Calculated properties

## bilayer of H-MoSTe (S-Mo-Te from the bottom) in AbA CaC stacking, site order: bottom to top, uppercase = anion
optB86b-vdW results
remark: not checked against measurements; rough, as the gap is nearly or fully closed; sensitive to the choice of valence shells
energy relative to AbA BcB stacking: 17.86 meV per unit cell
vertical distance between the nearest atomic planes of adjacent layers: 3.274 Å

## AbA AbA-stacked WSSe bilayer with the lower layer ordered S-W-Se and the upper layer Se-W-S, from the bottom, εxx = εyy = -4%, atomic planes listed from the bottom, A/B/C for anions and a/b/c for cations
LDA results
remark: not checked against measurements
energy relative to AbA BcB stacking: 51.22 meV per unit cell
vertical distance between the nearest atomic planes of adjacent layers: 3.827 Å